With HSE06, we obtain for Ti₂Pd₂GaSb (Ama2, no. 40) (at 2.5 GPa) a calculated smallest direct gap of 0.918 eV.
Calculations on FeCoPd₄Ni₁₀ (C2/m, no. 12) (-0.5% uniaxial strain along [010]) with r2SCAN yield a density of electronic states g(E) within roughly 0.4 eV on either side of the Fermi level of 0.976 states/eV per atom, a spin polarization near the Fermi level of -66.69 %, a largest on-site spin moment of 3.115 Bohr magnetons, a strain energy per atom of 0.176 meV atom⁻¹ and a uniaxial tensile stress (negative in compression) of -0.995 GPa.
With r2SCAN, we obtain for RhSi2 (Fm-3m) a mass density of 5.878 g/cm³, a nearest-neighbor distance averaged over all atoms of 2.444 angstrom, a cell parameter a of 5.644 angstrom and an average Si-site bond length (4 nearest neighbors) of 2.444 angstrom.
With AM05, we obtain for Sr₃MgFe₂O₉ (P3m1, no. 156) a net magnetization of 0.00 μ_B/atom.
With MACE-MPA-0 (machine-learned potential), we obtain for YSeS (Cm) (remark: without LO-TO splitting) a top zone-centre optical mode of 361 cm^-1.
With WC, we obtain for MoAu₂ (Immm, no. 71) a calculated VBM–CBM gap of 0.00 eV.
With r2SCAN, we obtain for Mg₂LaTaO₆ (R3̄, no. 148) (+3% uniaxial strain along [11-20]) (remark: doubtful: two programs disagree under PBEsol) an electron effective mass of 1.04 m0.
With PBEsol, we obtain for a two-dimensional (2D) nanosheet of InGaSSe a calculated smallest direct gap of 2.326 eV.
Calculations on TiO2 (P63/mmc) with LDA+U yield an electron effective mass of 1.12 m0. In experiments on TiO2 (anatase, I41/amd), the electron mass is 1 m_e (approximate).
With r2SCAN, we obtain for Pb₄S₃ (R3̄m, no. 166) a mass density of 8.009 g/cm³, a nearest-neighbor distance averaged over all atoms of 2.928 angstrom, a cell parameter a of 4.013 angstrom, a cell parameter along the c axis of 41.25 angstrom and a mean first-shell distance at the Pb site of 2.955 angstrom.
Calculations on RbCrSe₂ (R3̄m, no. 166) with WC yield a bulk elastic modulus of 49 GPa.
Calculations on Cu₂Te (Cmcm, no. 63) with LDA (remark: doubtful: it includes the strain energy of another functional's geometry) yield an energy relative to the C2/m phase of 81.05 meV atom⁻¹.
With BLYP, we obtain for AuCuIn₂Bi₄ (P3m1, no. 156) (remark: doubtful: it includes the strain energy of another functional's geometry) an enthalpy of formation of 0.11 eV per atom.
With r2SCAN+D3(BJ), we obtain for ReWS3Se (P3m1) a bulk elastic modulus of 55 GPa.
Calculations on HfTiSe2Te2 (C2/m) (on the lattice of HfSnSe2Te2) with rev-vdW-DF2 yield a nearest-neighbor distance averaged over all atoms of 2.736 angstrom and an average Ti-site bond length (6 nearest neighbors) of 2.772 angstrom.
With PBEsol, we obtain for BaFeSbO₆ (P312, no. 149) (spins alternating (10-10) planes) a cell volume per atom of 14.5 Å3/atom.